Calculated properties

[HSE] AgBaF4 (space group I4/mcm): calculated band gap = 3.08 eV
[r2SCANh] tetragonal Li2BeO2 (space group I-42d, tetragonal): formation energy = -2.41 eV/atom
[PBE0] rhombohedral ZnSnF6 (space group R-3, rhombohedral): magnetic moment = 0.00 μB/atom
[PBEsol, quasi-harmonic to first order] hexagonal ordered Hf0.5Ti0.5B2 (space group P6/mmm, hexagonal): mean linear thermal expansion at 300 K by PBEsol = 4.9 10⁻⁶/K, mean linear thermal expansion from 300 to 1000 K by PBEsol = 6.8 10⁻⁶/K, mean Grüneisen parameter at 300 K by PBEsol = 1.34, thermal pressure coefficient at 300 K by PBEsol = 3.75 MPa/K
[r²SCAN] cubic LiCuF6 (space group Fm-3m, cubic), without spin polarization: formation energy = -1.50 eV/atom
[r²SCAN] monoclinic PbBiO2I (space group C2/m, monoclinic): volume = 22.9 Å³/atom
[r²SCAN] orthorhombic Na3H2(BH4) (space group Cmc21, orthorhombic): volume = 12.5 Å³/atom
[r²SCAN] K3PtAuC4 (space group P63mc): volume = 26.4 Å³/atom